{"compound": "Ba8BiSb3At4", "space_group": "R-3m", "method": "r²SCAN+rVV10", "electrons per atom (filled shells, Sb 5s)": 1.8, "band centre from the valence band top (filled shells, Sb 5s) [eV]": -7.30, "electrons per atom (filled shells, Sb 5p)": 5.0, "band centre from the valence band top (filled shells, Sb 5p) [eV]": -0.47, "electrons per atom (filled shells, At 6p)": 5.7, "band centre from the valence band top (filled shells, At 6p) [eV]": -3.41}
{"compound": "Ba2NiTeO6", "space_group": "Fm-3m", "method": "r²SCAN+U", "electrons per atom (filled shells, Te 5p)": 1.2, "band centre from the valence band top (filled shells, Te 5p) [eV]": -5.21, "electrons per atom (filled shells, O 2p)": 5.2, "band centre from the valence band top (filled shells, O 2p) [eV]": -1.92}
{"compound": "KGdTeSe", "space_group": "R3m", "method": "r²SCAN+rVV10", "electrons per atom (filled shells, K 3p)": 6.0, "band centre from the valence band top (filled shells, K 3p) [eV]": -13.65, "electrons per atom (filled shells, Gd 5d)": 1.8, "electrons per atom (filled shells, Gd 4f)": 7.1, "band centre from the valence band top (filled shells, Gd 4f) [eV]": -4.94, "electrons per atom (filled shells, Te 5s)": 1.7}
{"compound": "NiPt5Se12", "space_group": "C2/m", "method": "r²SCAN+rVV10", "electrons per atom (filled shells, Ni 3d)": 8.6, "band centre from the Fermi level (filled shells, Ni 3d) [eV]": -3.09, "electrons per atom (filled shells, Pt 5d)": 8.4, "band centre from the Fermi level (filled shells, Pt 5d) [eV]": -4.48, "electrons per atom (filled shells, Se 4p)": 4.3, "band centre from the Fermi level (filled shells, Se 4p) [eV]": -3.86}
{"compound": "ScMn6Ga6", "space_group": "Imm2", "method": "r2SCAN", "electrons per atom (filled shells, Ga 4p)": 2.4, "band centre from the Fermi level (filled shells, Ga 4p) [eV]": -3.28}
{"compound": "BaPt2In2", "space_group": "I4/mmm", "method": "r2SCAN", "electrons per atom (filled shells, In 5p)": 2.1, "band centre from the Fermi level (filled shells, In 5p) [eV]": -3.48}
{"compound": "Zr2RuPtSb2", "space_group": "I-42d", "method": "r2SCAN", "electrons per atom (filled shells, Zr 4d)": 3.0, "band centre from the valence band top (filled shells, Zr 4d) [eV]": -2.05, "electrons per atom (filled shells, Ru 4d)": 7.6, "band centre from the valence band top (filled shells, Ru 4d) [eV]": -1.84, "electrons per atom (filled shells, Pt 5d)": 8.9, "band centre from the valence band top (filled shells, Pt 5d) [eV]": -3.95}
{"compound": "Ca2IrInN", "space_group": "P4/mmm", "method": "r2SCAN", "electrons per atom (filled shells, N 2p)": 4.3, "band centre from the Fermi level (filled shells, N 2p) [eV]": -5.33}